DFT results

Crystal  Symmetry  Case  Theory  Remark  Result
fluorinated monoclinic HfO2(-111), with 18.3 F per nm²  -  surface Hf atom (bonded to 4 F and 4 O; 2.2 Å below the adsorbate-free surface's top heavy atom) beside intact adsorbed XeF2, coverage 0.76 per nm²  HSE06 ΔSCF on r2SCAN+rVV10 geometries  its lab check passed, but had no case like this; the surface is metastable, as it has a lower form; a bond of the surface opens; less sure for a transition metal in a compound  Hf 4f7/2 core-level shift with respect to the substrate line 1.00 eV
α-quartz silicon(IV) oxide  P3221  Hf-Hf pair (Hf_Si–Hf_Si), charge -1, spin 1/2, about C1 symmetry, nucleus: Hf with 4 O at 1.93 to 1.96 Å, part of the defect, 3.04 Å from the atom with the most spin  HSE06  hardly checked against measurements for such a metal; the orbital term is left out, and may be large; the isotropic part lacks core polarization  A_iso(¹⁷⁷Hf) 178 MHz; ¹⁷⁷Hf dipolar HFC A_dip (A∥ = A_iso + 2A_dip) 15.7 MHz